First-principles data

## Bi2SnSe4 in R-3m, electrons
HSE06 + spin-orbit coupling results
thermopower at 300 K for a doping level of 1e+18 cm⁻³: -245 μV/K
thermopower at 300 K for a doping level of 1e+19 cm⁻³: -103 μV/K
thermopower at 300 K for a doping level of 1e+20 cm⁻³: -38 μV/K

## β-Ge3N4 in P63/m
r²SCAN results
E_g (r2SCAN, 300 K): 2.13 eV